aluminum (Fm-3m), (111) cleavage with P replacing Al atoms at the fracture plane, phosphorus sheet concentration 3.63/nm², equivalent to 1 in every 4 primitive planar cells, neutral supercell, split at an interlayer distance of 2.30 Å and then relaxed, P on the exposed face by r²SCAN → work function (of the face with P) 4.36 eV
reaction Ru(cod)(CO)3* → Ru(cyclo[CCH2CH2CHCHCH2CH2CH])(CO)3* + H* on Ru(0001), cod: 1,5-cyclooctadiene by harmonic transition-state theory on optB88-vdW//rev-vdW-DF2 (remark: the same calculation in rev-vdW-DF2 missed its lab check on barriers) → log10 of the reaction probability per collision from the gas (300 °C) 0.0
two-atom system of uncharged Cu and Ba in free space, lowest-energy state found, zero impact parameter, as a function of c.m. collision energy by scalar-relativistic PBE0 (remark: not checked against measurements) → distance of closest approach (at 1000 eV) 0.642 Å, distance of closest approach (at 3000 eV) 0.4591 Å
amorphous InGaZnO4, In atom (bonded to 6 O; to 5 O without the defect; 2.60 Å from the defect) at interstitial H (charge +1; as a hydroxyl; nearest metals In at 2.6 Å, In at 2.6 Å, In at 2.8 Å, Ga at 3.3 Å and In at 3.3 Å) by HSE06 on r2SCAN geometries (remark: such values missed their lab check, which had only other elements; a learned potential made the glass) → quadrupole coupling C_Q of ¹¹⁵In 83 MHz
amorphous HfO2 with 6.7×10¹⁴ OH/cm², reaction [C4H9S]* + HfCp(NMe2)3 → NMe2* + [C4H9S]Hf(C5H5)(NMe2)2 (HfCp(NMe2)3 = (cyclopentadienyl)tris(dimethylamido)hafnium) at a full inhibitor layer of butanethiol (bound by BuSH + OH* → C4H9S* + H2O; 3.3 per nm²), 1.19 nm² surface unit cell, gas-phase pressure of 10 Pa by transition-state theory on HSE06-D3(BJ)//r2SCAN+rVV10 (remark: not checked against measurements; from a constrained structure, not a true saddle; one patch of a glass that a learned potential made; with estimated vibrations) → Arrhenius activation energy of the reaction from the adsorbed state (250 °C) 1.45 eV, log10 of the rate constant of the reaction from the adsorbed state in s⁻¹ (250 °C) -2.2, log10 of the reverse rate constant in s⁻¹ (250 °C) 3.6, log10 of the reaction probability per collision (250 °C) -13.9
zirconium dodecaboride (Fm-3m), DFT-r2SCAN optimised crystal structure by LAK → ballistic conductance per area (across the (001) plane) 0.505 ×10¹⁵ S/m², ballistic conductance per area (across the (110) plane) 0.577 ×10¹⁵ S/m², ballistic conductance per area (across the (111) plane) 0.595 ×10¹⁵ S/m²
Mo(110) (clean surface), reaction MoCl5 → MoCl4* + Cl* at a full inhibitor layer of pyrrole (bound by pyrrole → C4H4N* + ½ H2; 4.6 per nm²), 1.54 nm² surface unit cell, gas-phase pressure of 10 Pa by transition-state theory on rev-vdW-DF2//r2SCAN+rVV10 (remark: not checked against measurements; each molecule is taken to wait as the bound ion; from a constrained structure, not a true saddle; the inhibitors move aside, over an unknown barrier; the top may be a constrained point on the way into the layer; with estimated vibrations) → log10 of the reverse rate constant in s⁻¹ (400 °C) 2.7
amorphous oxide with a metal composition of In:Ga:Zn = 1:4:1, O atom (bonded to 2 Ga and 1 Zn at 1.88 to 1.91 Å), quenched, defect-free, sample ID 2 by r²SCAN (remark: such values missed their lab check; a learned potential made the glass) → quadrupole coupling C_Q of ¹⁷O 6.19 MHz, field-gradient asymmetry η 0.34
gas-phase dissociative electron attachment e⁻ + SeCl(NHMe) → Se(NHMe)⁻ + Cl by r2SCAN-D4//ωB97X-D3(BJ) (remark: not checked against measurements) → thermochemical threshold energy at 0 K 1.32 eV
amorphous SiO2 with 4.1×10¹⁴ OH/cm², (1-ethyl-1,4-cyclohexadiene)(ethylbenzene)ruthenium adsorbed on a full inhibitor layer of bis(dimethylamino)dimethylsilane (bound by SiMe2(NMe2)2 + H* → SiC4H12N* + C2H7N; 2.1 per nm²), 1.45 nm² of surface per supercell by HSE06-D3(BJ)//r2SCAN+rVV10 (remark: not checked against measurements; one patch of a glass that a learned potential made; the slab has a lower form) → molecular adsorption energy (negative if bound) -0.93 eV
vacant O site in amorphous In–Ga oxide (In:Ga = 3:1), 180-atom cell, configuration 8, Fermi energy at the conduction band edge, ½O2 reference by HSE06 (remark: a learned potential made the glass; not checked against measurements; corrected for the glass's own relaxation) → lowest formation energy plus long-range migration barrier (charge +2) 2.72 eV
diffusion of the Sc vacancy along the coincidence interface of Al3Sc(111) with Si-terminated 3C-SiC(111), near-coincidence 4:13 cell, rotated through 13.9°, SiC layer under 4.1% and 4.1% in-plane strain by r²SCAN (remark: this method missed its lab check; an idealized interface) → migration barrier (along [10-1]) 2.46 eV, migration barrier (along [-12-1]) 2.46 eV, migration barrier in the easiest direction minus the bulk's -1.42 eV, migration barrier in the easiest direction minus the bulk's, plus the segregation energy -2.00 eV
gas-phase reaction Si(tBu)Cl3 → SiHCl3 + Me2C=CH2 by transition-state theory on ωB97M(2)//PBE0-D3(BJ) (remark: not checked against measurements) → log10 of the high-pressure rate constant in s⁻¹ (200 °C) -25.2, log10 of the high-pressure rate constant in s⁻¹ (300 °C) -18.5, log10 of the high-pressure rate constant in s⁻¹ (400 °C) -13.8
aqueous [FeCl4]²⁻, tetrahedral, quintet by B3LYP-D4/C-PCM with no outer waters → bond length from Fe to Cl 2.358 Å
gaseous SiEt⁻, triplet, anion of: ethylsilicon by ωB97M-V//ωB97X-D3(BJ) (remark: the singlet is spin-contaminated, so the true gap is probably about twice this) → electronic energy of the singlet relative to the triplet 0.25 eV
gaseous SiCl2(OMe)⁻, singlet, anion of: dichloro(methoxo)silicon by ωB97X-D3(BJ) → Hirshfeld charge on the Si atom 0.00 e, Hirshfeld charge on each Cl atom -0.34 e, Hirshfeld charge on the methoxo ligand -0.32 e
amorphous Ga-Zn-O with Ga:Zn = 5:1, O atom (neighbours Ga at 1.83 Å (which has 4 O), Ga at 1.93 Å (4 O), Ga at 2.13 Å (5 O), Zn at 2.24 Å (4 O)), quenched, defect-free, sample ID 1 by LAK ΔSCF on r2SCAN geometries (remark: not checked against measurements; a learned potential made the glass) → core-level O 1s binding-energy shift (relative to its element's mean in the defect-free film) 0.32 eV
SiCl2* dissociation into SiCl* and Cl* on Si-terminated C54 TiSi2(111) with 17.6 Si adatoms per nm², slab area 1.36 × 10⁻¹⁴ cm² per cell by RPBE//rev-vdW-DF2 (remark: the surface itself rearranges; the layer rearranges into a lower form than its reference; the layer has a lower arrangement that the search missed; the search may have missed a lower arrangement of the layer) → activation barrier from the adsorbed reactant 0.96 eV
gaseous RuOBr2, name: dibromooxoruthenium by ωB97X-D3(BJ) (remark: a ground state's spin is unsure) → zero-point energy 0.130 eV
otherwise hydrogen-covered silicon (001)-(2×1) surface, reaction Ge2H6(g) → Ge2H5* + H* (dissociative adsorption) at neighbouring atoms of two dimers in one row (bare Si and bare Si), slab model with a 2.36 nm² lateral cell by RPBE//r2SCAN+rVV10 (remark: not checked against measurements) → adsorption energy before reaction (negative if bound) 0.33 eV, reaction energy (from the separated reactants to the product) -2.16 eV
zinc blende GaN with Er on 8.33% of the cation sites, stress-free, one quasi-random Ga44Er4N48 cell by LDA (remark: not checked against measurements) → energy relative to the wurtzite phase 20.8 meV per formula unit
Zn-doped GaN (P63mc, 2.08% of Ga sites substituted, 9.2×10²⁰ cm⁻³), periodic neutral impurities, r2SCAN lattice of the undoped host, spin-orbit coupling neglected by LAK on r2SCAN geometries (remark: the same calculation in HSE06 missed its lab check) → rise of the absorption edge 0.133 eV, optical effective mass of the holes 1.66 m_e, unscreened plasma energy 0.871 eV
beta-silicon nitride, tantalum substituting for silicon, μ_tot(q = +1) = 0 μB, μ_tot(q = 0) = 1 μB by HSE06 (remark: such values missed their lab check) → relaxation energy (charge +1, from the geometry of charge 0) 0.76 eV, Huang Rhys factor (charge +1, from the geometry of charge 0) 17, effective phonon energy (charge +1, along the +1/0 configuration coordinate) 37 meV, relaxation energy (charge 0, from the geometry of charge +1) 0.72 eV, Huang Rhys factor (charge 0, from the geometry of charge +1) 16, effective phonon energy (charge 0, along the +1/0 configuration coordinate) 36 meV
gaseous Ta(NtBu)(NEtMe), name: (tert-butylimido)(ethylmethylamido)tantalum by binary-encounter-Bethe (BEB) theory on Hartree-Fock orbitals with an ωB97M-V threshold (remark: not checked against measurements; Hartree-Fock's electronic state may differ from DFT's) → electron-impact ionization rate coefficient (Maxwellian electrons, kT = 2 eV) 1.9e-15 m³/s, electron-impact ionization rate coefficient (Maxwellian electrons, kT = 3 eV) 9.4e-15 m³/s, electron-impact ionization rate coefficient (Maxwellian electrons, kT = 5 eV) 4.6e-14 m³/s, electron-impact ionization rate coefficient (Maxwellian electrons, kT = 10 eV) 2.1e-13 m³/s